Computed values

Task: estimate the r2SCAN+rVV10 result for a surface Rh atom (bonded to 9 Rh, and to Cl and W of the adsorbate; 0.1 Å above the adsorbate-free surface's top heavy atom; one of 2 alike) beside the adsorbed product of the step WCl4* → WCl3* + Cl* (earlier: WCl5 dissociates at its bond to Cl) on clean Rh(111) surface (surface coverage 1.01 nm⁻²) (remark: the product may have lower forms).
Answer: length of the shortest rhodium–rhodium bond 2.67 angstrom, longest Rh-Rh bond distance 2.80 angstrom, length of the Rh-Cl bond to the adsorbed species 2.46 angstrom and length of the Rh-W bond to the adsorbed species 2.85 angstrom